Computed values

| Compound | Space group | Functional | Remark | Result |
|---|---|---|---|---|
| monoclinic Pu2NpLi3Te6 | C2/m | r2SCAN+rVV10 | - | effective density of states for holes at T = 300 K 9.2e+18 cm⁻³; energy separation to the next valence band of the same spin 0.24 eV; E_VBM − E_VBM(opposite spin) 0.74 eV |
| La2FeInO6 | P21/c | r2SCAN+U | - | electron effective mass m* 26.00 m_0 |
| Sc2InAl | I4/mmm | r2SCAN meta-GGA | - | unscreened intraband plasma energy 3.79 eV; ħω of the lowest plasmon 13.46 eV; solar energy absorption of an opaque layer 47 %; visible transmittance T_vis at a film thickness of 10 nm 27 %; hyperbolic spectral bandwidth Δ(ħω) 0.00 eV; interband ε_2 averaged over 800–2500 nm 24 |
| monoclinic Gd3VO8H3 | P2_1/m | r2SCAN+U | - | per-atom electron population of the occupied Gd(5d) states 1.2; occupied Gd 5d band center relative to the valence band maximum -4.33 eV; per-atom electron population of the occupied Gd(4f) states 7.1; occupied Gd 4f band center relative to the valence band maximum -3.90 eV; per-atom electron population of the occupied V(3d) states 3.0; occupied V 3d band center relative to the valence band maximum -3.70 eV |
| trigonal AlScAg2O4 | P-3m1 | r2SCAN shifted to the HSE06 gap | - | ordinary-ray index of refraction at a wavelength of 589 nm 2.31; refractive index n in the crystallographic c direction at λ = 589 nm 2.21 |
| triclinic Ba2Cu7As6O24 | P-1 | r2SCAN+U | - | average Bader charge of Ba 1.69 e; average Bader charge of Cu 1.28 e; average Bader charge of As 2.82 e; average Bader charge of O -1.22 e |
| monoclinic Bi2InFr | C2/c | r2SCAN+rVV10 | - | absorptive part of the interband relative permittivity at 3 eV 14; absorptive part of the interband relative permittivity at 5 eV 6.5 |
| tetragonal BiCu2Y5 | I4/mcm | r2SCAN meta-GGA | - | DOS at E_F with SOC 0.95 per eV per atom |
| cubic AgTe3 | Im-3m | r2SCAN+rVV10 | - | absorptive part of the interband relative permittivity at 0.5 eV 73; absorptive part of the interband relative permittivity at 0.75 eV 76; absorptive part of the interband relative permittivity at 1 eV 29; absorptive part of the interband relative permittivity at 1.25 eV 14; absorptive part of the interband relative permittivity at 1.5 eV 7.8; absorptive part of the interband relative permittivity at 2 eV 3.5 |
| orthorhombic Rh3ZrSc2Si3 | Amm2 | r2SCAN meta-GGA | - | dip position in the reflection spectrum 500 nm; reflectance at the dip 46 % |
| MgCuGa | Pnma | r2SCAN meta-GGA | - | absorptive part of the interband relative permittivity at 3 eV 15; absorptive part of the interband relative permittivity at 5 eV 3.7 |
| hexagonal Ga2IrZr6 | P-62m | r2SCAN meta-GGA | - | Re ε_r at 633 nm wavelength 2.0; imaginary part of the dielectric constant at a wavelength of 633 nm 20 |
| triclinic CuAgTl2F8 | P-1 | r2SCAN+U | - | plasma energy ħω_p 1.82 eV; rms band velocity at the Fermi level 4.11 ×10⁵ m/s; λ × ρ_0 64.4 ×10⁻¹⁶ Ω m²; minimum plasma frequency 0.85 eV; ħω_p (max) 2.32 eV; resistivity scaling figure of merit ρλ for the best axis 40.8 ×10⁻¹⁶ Ω m² |
| trigonal RhFe2Ba3O9 | P-3m1 | r2SCAN+U | - | per-atom electron population of the occupied Ba(5p) states 5.9; occupied Ba 5p band center relative to the valence band maximum -10.17 eV; per-atom electron population of the occupied Fe(3d) states 5.7; occupied Fe 3d band center relative to the valence band maximum -5.17 eV; per-atom electron population of the occupied Rh(4d) states 6.6; occupied Rh 4d band center relative to the valence band maximum -4.56 eV |
| LaGe3 | Cmcm | r2SCAN meta-GGA | - | calculated band gap 0.00 eV |
| Sr2Pd3ZnSn4 | P-4m2 | r2SCAN meta-GGA | - | magnitude of C_Q(Zn) 3.28 MHz; highest Zn NQR frequency 0.984 MHz |
| tetragonal In15Mg4Ca | P4/mmm | r2SCAN meta-GGA | - | Ca 3d projected DOS at the Fermi level (states/eV per Ca atom) 0.40; In 5s projected DOS at the Fermi level (states/eV per In atom) 0.12; In 5p projected DOS at the Fermi level (states/eV per In atom) 0.33 |
| MoSi2-type CuZr2 | - | r2SCAN meta-GGA | - | absorptive part of the interband relative permittivity at 0.5 eV 55; absorptive part of the interband relative permittivity at 0.75 eV 51; absorptive part of the interband relative permittivity at 1 eV 40; absorptive part of the interband relative permittivity at 1.25 eV 38; absorptive part of the interband relative permittivity at 1.5 eV 32; absorptive part of the interband relative permittivity at 2 eV 21 |
| monoclinic CrTeSe | P2_1/m | r2SCAN+rVV10 | metallic, and in good metals electrons carry most of the heat | B/G ratio 2.54; longitudinal sound velocity 3.20 km s⁻¹; v_t 1.63 km s⁻¹; mean sound speed 1.82 km s⁻¹; Debye characteristic temperature 190 K; κ_ph,min 0.44 W/mK |
| tetragonal MgSrBa4 | P4/mmm | r2SCAN meta-GGA | - | formation energy -0.02 eV/atom |
| cubic Cu4HfSc | F-43m | r2SCAN meta-GGA | - | average Bader charge of Sc 1.52 e; average Bader charge of Hf 1.32 e; average Bader charge of Cu -0.71 e |
| monoclinic GaNi | C2/m | r2SCAN meta-GGA | - | unscreened intraband plasma energy 4.91 eV; minimum Drude plasma frequency over polarization directions 3.39 eV; ħω of the lowest plasmon 15.80 eV; LSPR quality factor −ε′/ε″ (λ = 633 nm) 0.33; solar energy absorption of an opaque layer 41 %; visible transmittance T_vis at a film thickness of 10 nm 36 % |
| orthorhombic AlZn5La6 | Cmmm | r2SCAN meta-GGA | - | perceptual lightness L* 83; a* coordinate in CIELAB color space -4; colour coordinate b* -1; chroma (C*_ab) 4 |
| tetragonal GaNiPt2 | I4/mmm | r2SCAN meta-GGA | - | formation energy -0.45 eV/atom |
| monoclinic ordered Ba0.5Sr0.5Hf0.5Zr0.5O3 | P2_1 | r2SCAN meta-GGA | - | magnitude of C_Q(Sr) 24.7 MHz; highest Sr NQR frequency 4.12 MHz; V_zz at the Hf nucleus -1.78 ×10²¹ V/m²; EFG asymmetry (Hf) 0.79; magnitude of C_Q(Hf) 145 MHz; highest Hf NQR frequency 29.1 MHz |
| CaBiCr2O8 | F222 | HSE06 hybrid DFT | - | calculated band gap 0.99 eV |
| trigonal V3Rb3O8 | P-3m1 | r2SCAN+U | - | magnetic moment per atom 0.00 Bohr magnetons per atom |
| Ca4RhP | P4/mmm | r2SCAN meta-GGA | - | Ca 3d projected DOS at the Fermi level (states/eV per Ca atom) 0.49; Rh 4d projected DOS at the Fermi level (states/eV per Rh atom) 0.21; P 3p projected DOS at the Fermi level (states/eV per P atom) 0.25 |
| CaRhAs | P213 | r2SCAN meta-GGA | - | absorptive part of the interband relative permittivity at 0.5 eV 41; absorptive part of the interband relative permittivity at 0.75 eV 42; absorptive part of the interband relative permittivity at 1 eV 35; absorptive part of the interband relative permittivity at 1.25 eV 24; absorptive part of the interband relative permittivity at 1.5 eV 15; absorptive part of the interband relative permittivity at 2 eV 17 |
| tetragonal Cu2EuGe2 | I4/mmm | r2SCAN meta-GGA | - | V_zz at the Eu nucleus 2.54 ×10²¹ V/m²; EFG asymmetry (Eu) 0.22; magnitude of C_Q(Eu) 55.4 MHz; highest Eu NQR frequency 16.5 MHz; V_zz at the Cu nucleus -0.51 ×10²¹ V/m²; EFG asymmetry (Cu) 0.03 |
| orthorhombic ZnNi14Co | Amm2 | r2SCAN meta-GGA | - | calculated band gap 0.00 eV |
| Pt2GaGe | P21/m | r2SCAN meta-GGA | - | plasma energy ħω_p 3.92 eV; rms band velocity at the Fermi level 7.42 ×10⁵ m/s; λ × ρ_0 25.8 ×10⁻¹⁶ Ω m²; minimum plasma frequency 2.67 eV; ħω_p (max) 5.48 eV; resistivity scaling figure of merit ρλ for the best axis 14.2 ×10⁻¹⁶ Ω m² |